crystal, symmetry, system, method, remark, me* [m_0]
ordered AlAs0.25Sb0.75, No. 121, -, EV93, doubtful, 0.23
Sc3Al3P2O6, No. 12, -, DFT (PBEsol), doubtful, 0.62
CaGe3S4, No. 6, -, BEEF-vdW, -, 0.82
K2NiBr5, No. 107, -, hybrid DFT (HSE06), -, 1.45
LiYNiSi, F-43m, -, DFT (PBEsol), -, 0.73
SrCa4CdSe6, No. 12, -, DFT (r2SCAN), -, 0.31
Ga2Se5, I4/m, -, DFT (r2SCAN), -, 0.25
CaMnBr5Cl, No. 1, -, rVV10, -, 0.95
RbLiWO4, No. 82, -, DFT (PBEsol), -, 0.69
InAl2Se3, C2/m, -, r2SCAN+D4, -, 0.32
CuAu-ordered GaAlN2, P-4m2, at 8 GPa, DFT (PBEsol), -, 0.29
Ag2ZnSiS2Se2, No. 5, -, DFT (r2SCAN), -, 0.18
Al3AsSb2, No. 44, -, DFT-LDA, -, 0.35
CaSnAs2, No. 122, -, r2SCAN+D3(BJ)-ATM, -, 0.18
Ca2SrHf2O7, No. 139, -, rev-vdW-DF2, -, 0.51
K2TiTeO6, No. 225, -, DFT (r2SCAN), -, 0.44
SrMgNH, No. 160, -, PBEsol+D3(BJ), -, 0.48
RbLi2Sb, No. 38, -, WC, -, 0.20
BeGaAlSe4, No. 82, -, DFT (r2SCAN), -, 0.22
SrBaMgPAs, No. 36, -, AK13, -, 0.59
RuP4, C2221, -, OFR2, -, 0.34
AgCuCdGeS4, No. 82, -, hybrid DFT (HSE06), -, 0.18
RbRhTe2, No. 166, -, DFT (PBEsol), -, 0.17
BiInO2S, No. 99, -, DFT-LDA, doubtful, 0.32